Simulation summary

compound & space group & functional & ρ × λ (worst axis) [×10⁻¹⁶ Ω m²] & spin polarisation of the current [%] \\
\hline
Sc3ZnIn & Cmcm, orthorhombic & r2SCAN & 75.1 & -17 \\